| Formula | Symmetry | Method | Remark | Result |
|---|---|---|---|---|
| cubic Pt7Sc | Fm-3m | DFT (PBEsol) | doubtful | DOS within ~0.2 eV of E_F 0.991 states/eV per atom |
| cubic SnHf6Si | Pm-3 | PET-OMAD-S (machine-learned potential) | - | bulk modulus B_0 114 GPa |
| trigonal Sn3S4Te2 | P3m1 | rev-vdW-DF2 | - | V/N 26 Å^3/atom |
| trigonal RhLiCs2F6 | P-3m1 | LDA+U | - | Voigt–Reuss–Hill shear modulus 16.38 GPa; Young's modulus (Voigt–Reuss–Hill average) 43.45 GPa; second-order elastic constant C11 70.40 GPa; second-order elastic constant C12 32.96 GPa; second-order elastic constant C13 20.26 GPa |
| hexagonal PtMoTe4 | P-6m2 | LAK | doubtful: it includes the strain energy of another functional's geometry | E_form -0.1 eV/atom |
| monoclinic AgNi2S4 | P2/m | DFT (PBEsol) | - | DOS within ~0.4 eV of E_F 0.402 states/eV per atom |
| hexagonal PbKGeO3F | P-6m2 | HSE06 hybrid DFT | - | calculated minimum vertical band gap 4.303 eV |
| KZn2BO3F2 | R32 | DFT (PBEsol) | - | second-order elastic constant C13 8.27 GPa; second-order elastic constant C33 7.30 GPa; second-order elastic constant C44 8.40 GPa; Hill-averaged Poisson ratio 0.255; longitudinal wave speed c_L in a polycrystal 3.581 km/s; polycrystalline shear wave velocity 2.054 km/s |
| monoclinic SnNaF2I | P21/m | PET-MAD-S 1.6 (machine-learned potential) | - | bulk modulus B_0 27 GPa |
| trigonal Cu2Pd3Mg | P-3m1 | r2SCAN-L | - | E_form -0.4 eV/atom |
| rhombohedral Ga4Co2Sc | R-3m | r2SCAN+rVV10 | - | E_form -0.3 eV/atom |
| orthorhombic Ti6Sc2AsP3 | Amm2 | TM | doubtful: it includes the strain energy of another functional's geometry | E_form -1.1 eV/atom |